Simulation summary

crystal, symmetry, case, functional, remark, result
the gas-phase dissociation Nb(NtBu)(NEt2)⁻ → Nb(NtBu)⁻ + NEt2, -, -, ωB97M-V//ωB97X-D3(BJ), not checked against measurements; a ground state's spin is unsure; spin-contaminated, dissociation energy at 0 K 3.18 eV
InGaZnO4, P2/m, "interstitial O, with its cations ordered, net spin 1 μB at charge -1 and 0 μB at charge -2", HISS, one charge is never the lowest (negative U); such values missed their lab check, "vertical optical ionization energy, electron to the conduction band, initial charge state -2 2.74 eV; vertical PL energy, valence band hole captured by the defect at q = -2 1.30 eV"
selenium–antimony neutral-atom pair in isolation, -, "lowest state found, E(AB) − E(A) − E(B)", scalar-relativistic r2SCAN, not checked against measurements, V(r = 0.7 Å) 855.2 eV; V(r = 0.8 Å) 521.8 eV; V(r = 0.9 Å) 319.2 eV; V(r = 1 Å) 199.8 eV; V(r = 1.1 Å) 128.5 eV; V(r = 1.2 Å) 84.29 eV
Pt, Fm-3m, Ag on Pt's site, DFT (PBEsol), this method missed its lab check, "principal value of the isotropic elastic dipole tensor, P (positive = expansive) 1.8 eV"
TiN(111) with a complete O monolayer at the would-be N positions and 1/3 ML of H bound to O, -, "Cl atom (bonded to Mo, and to Ti of the surface; Cl-Mo 2.37 Å, Cl-surface Ti 2.55 Å) of intact adsorbed MoOCl4, adsorbate coverage of 1.08 per nm²", r2SCAN+rVV10, an idealized termination; a bond of the surface opens, Δz above the uppermost heavy atom of the adsorbate-free surface 2.6 Å
bare Cu(111), -, "tetrakis(tert-butoxo)hafnium adsorbed on a full inhibitor layer of pyridine (bound by pyridine → C5H4N* + ½ H2; 4.7 per nm²), 1.48 nm² cell", optB88-vdW//r2SCAN+rVV10, not checked against measurements, "molecular E_ads, negative for exothermic adsorption -1.17 eV"
gas-phase reaction Ge(OEt)4 + HF → GeF(OEt)3 + EtOH, -, -, transition-state theory on PBE0-D3(BJ), not checked against measurements; the barrier from the reactants' complex may be much higher, base-10 logarithm of the per-molecule reaction rate in s⁻¹ at 200 °C and p(co-reactant) = 100 Pa 0.1; base-10 logarithm of the per-molecule reaction rate in s⁻¹ at 300 °C and p(co-reactant) = 100 Pa 0.6; base-10 logarithm of the per-molecule reaction rate in s⁻¹ at 400 °C and p(co-reactant) = 100 Pa 1.0
bare Rh(111), -, "O atom (in C5O5W; bonded to C and W) of the adsorbed product of the step W(CO)5* → W(CO)4* + CO* (earlier: W(CO)6 dissociates at its bond to CO), coverage 1.01 per nm²", PBEsol ΔSCF on r2SCAN+rVV10 geometries, "its lab check passed, but had no case like this; the product may have lower forms", "O 1s BE (vs. E_F, one-point calibration to experiment) 530.96 eV"
molybdenum monocarbide (MoC), "P6̄m2, #187", "vacancy-mediated copper diffusion, C-site substitutional–vacancy pair, vacancy also on the C site", r2SCAN meta-GGA, this method missed its lab check, activation energy of diffusion at a fixed vacancy concentration 1.69 eV
Si dangling bond back-bonded to three N atoms near the interface of Si₃N₄ on the polar faces of Al₀.₂₅Ga₀.₇₅N, -, "5.1 Å into the amorphous Si3N4 from interface 2, the N face, (000-1), of Al0.25Ga0.75N against Si3N4, total charge 0, reaction: Si-H + H′2 → Si-H′ + HH′", HSE06 hybrid DFT, one path at one site in one model; not checked against measurements, E_TS − E_IS 2.30 eV
"hydroxylated monoclinic ZrO2(-111), with 4.5 bridging OH per nm²", -, "Cl atom (in C3H7Cl2Si; bonded to Si, and to Zr of the surface; Cl-Si 2.20 Å, Cl-surface Zr 2.74 Å) of reacted Si(nPr)Cl3 (split into C3H7Cl2Si (on O and Zr) and Cl (on Zr)), coverage 0.75 per nm²", PBEsol ΔSCF on r2SCAN+rVV10 geometries, not checked against measurements; other products may be lower, core-level Cl 2p3/2 binding-energy shift (relative to Cl bonded to Si in gaseous Si(nPr)Cl3) -1.78 eV
gas-phase reaction Si(CH3)3(OCH3) + Si(OH)3(Si(OH)3) → Si(CH3)3(Si(OH)3) + Si(OH)3(OCH3), -, "second reactant: a molecular model of an oxygen vacancy, which is an Si-Si bond; surface modeled: silica", ωB97M-V//ωB97X-D3(BJ), not checked against measurements, ΔH of reaction at 298 K -14.1 kJ mol⁻¹; reaction Gibbs energy Δ_rG at 100 °C and 1 bar -20.6 kJ mol⁻¹; reaction Gibbs energy Δ_rG at 200 °C and 1 bar -22.2 kJ mol⁻¹; reaction Gibbs energy Δ_rG at 300 °C and 1 bar -23.7 kJ mol⁻¹; reaction Gibbs energy Δ_rG at 400 °C and 1 bar -25.2 kJ mol⁻¹
"SiOCH, modeled as methylated amorphous SiO₂ with 2.8 Si-CH₃ and 1.4 OH per nm²", -, "reaction O-H* + Ru(PhEt)(Et-chd) → O-Ru(PhEt)(Et-chd·H)* (Ru(PhEt)(Et-chd) = (1-ethyl-1,4-cyclohexadiene)(ethylbenzene)ruthenium), slab cell with a surface area of 1.45 nm²", ωB97M-V//r2SCAN+rVV10, not checked against measurements; one patch of a glass that a learned potential made; the slab may have a lower form, reaction energy from the separated reactants to the adsorbed products -0.66 eV
"(Sr_Hf, V_O) defect pair at the 180° domain wall parallel to (010) in the polar orthorhombic Pca2₁ phase of HfO₂", -, "X_2^- mode keeps its sign across the DW, polar layers unshifted, q = 0, pair at (0, 0, 0) and (0.25, -0.25, -0.25) in the nonpolar reference cell, O_3c site, 1 pair/53 Å² of DW", LDA on r2SCAN+rVV10 geometries, not checked against measurements; the defect's form is only metastable; the defect changes its form as the wall passes, absolute value of the defect energy difference between the two domains 0.369 eV
the aqueous cleavage of the Si-Ge bond of Si(GeH3)(OH)2-GeH3 (a cluster model of SiGe) by H2F3⁻, -, "3 further explicit waters, etchant at 1 mol/L, associative path", ωB97M-V/SMD//B3LYP-D4, this method missed its lab check, "free energy of the third intermediate, with the bond cleaved and a new group attached to the centre, with respect to the isolated reactants at 25 °C 19.4 kJ mol⁻¹; Gibbs free energy of the fourth transition state (5 H transfers) relative to the separated reactants at 25 °C 26.9 kJ mol⁻¹; product-complex free energy at 25 °C, referenced to the free reactants -100.3 kJ mol⁻¹"
"Al₂O₃ (amorphous, 7.2 surface F per nm²)", -, "F atom (bonded to W, and to Al of the surface; one of 3 alike) of intact adsorbed WF6, adsorbate coverage of 0.90 per nm²", HSE06 ΔSCF on r2SCAN+rVV10 geometries, "not checked against measurements; one small patch, and a learned potential made the glass; the surface is metastable, as it has a lower form; a bond of the surface opens", F 1s BE shift (reference: F attached to W in WF₆ vapor) -0.80 eV
decomposition of surface-bound SiH₂Br to surface-bound SiHBr and hydrogen adatom on W(110), -, -, harmonic transition-state theory on optB88-vdW//rev-vdW-DF2, the same calculation in rev-vdW-DF2 missed its lab check on barriers, "log10 of the site-normalized backward rate constant in s⁻¹ at unit coverages, 300 °C 9.1"
aqueous [Sb(C₂H₄NO₂)(OH)₃]⁻ ion, -, "seesaw, singlet, ligand bound by 1 amine N; ligand, in any protonation state: glycinate", ωB97M-V/SMD//B3LYP-D4 with no outer waters, -, "E_HOMO -8.940 eV; LUMO energy level (E_LUMO, potentially a diffuse state) 1.018 eV; solvation energy ΔE_solv in implicit solvent -325.8 kJ mol⁻¹; μ about the COM 15.23 D"
titanium (Ti), "P6₃/mmc, #194", slip by 1/3[2-1-10] on (0001), LDA on r2SCAN geometries, not checked against measurements, unstable stacking fault energy γ_usf with relaxation only normal to the slip plane 467 mJ/m²
gas-phase reaction HfCl4(OMe2) → HfCl4 + Me2O, -, -, a collision-limit estimate on r2SCAN-D4//PBE0-D3(BJ), not checked against measurements, log10 of an upper bound on the high-pressure rate constant in s⁻¹ at 200 °C 10.4; log10 of an upper bound on the high-pressure rate constant in s⁻¹ at 300 °C 11.7; log10 of an upper bound on the high-pressure rate constant in s⁻¹ at 400 °C 12.5
the reaction RuI3* → RuI2* + I* on Ru(0001), -, -, rev-vdW-DF2, this method puts whole depositions too far uphill, ΔE of reaction with adsorbates at infinite separation -0.26 eV
gaseous HMe-amd, -, "name: N,N'-dimethylacetamidine", r2SCAN-D4//ωB97X-D3(BJ), -, adiabatic ionization energy (AIE) 7.59 eV
planar-constrained hexagonal h-ZnO with 4.17% of the cations replaced by Na and 4.17% by Sc, -, "unstressed, disorder represented by a single Zn₄₄Na₂Sc₂O₄₈ quasirandom cell", HSE06 on r2SCAN+rVV10 geometries, not checked against measurements, "VBO vs. wurtzite phase, anion-site alignment 0.00 eV; CBM relative to wurtzite CBM (aligned at the anions) 0.05 eV"
cobalt metal (Co), "P6₃/mmc, #194", "boron hopping between interstitial positions, FM spin configuration", r2SCAN on rescaled RPBE geometries, the same calculation in RPBE missed its lab check on diffusivities; this functional tends to overestimate metals' moments, E_m in the (001) plane (w/o ZPE) 0.85 eV; migration barrier for diffusion within the (001) plane (with zero-point energy from RPBE) 0.81 eV